Calculated properties

compound; space group; case; method; remark; result
Cu3Co4Ge2; No. 164; -; DFT (LDA); doubtful: it includes the strain energy of another functional's geometry; energy of formation -0.06 eV per atom
Ga2AlNP2; No. 44; under 2 GPa pressure; PET-OMat-S (machine-learned potential); -; "mean lattice thermal conductivity at 300 K 31.02 W/(m K); mean lattice thermal conductivity at 300 K with a single isotope of each element 31.82 W/(m K)"
WTa3C4; No. 38; -; DFT-HSE06; -; volume 13.5 Å³ per atom
NaInO2; R3m; -; RPA@r²SCAN; -; energy of formation -1.86 eV per atom
LiHfPdGa; No. 216; -; DFT (LDA); -; energy of formation -0.66 eV per atom
HfTiS4; No. 164; (0001)-plane biaxial strain: +3.6%; r²SCAN+D3(BJ); -; volume 21.8 Å³ per atom
RbAgTe; No. 187; -; DFT-r2SCAN; -; energy of formation -0.77 eV per atom
Ba4ZnIn; No. 123; -; MS0; doubtful: it includes the strain energy of another functional's geometry; energy of formation -0.26 eV per atom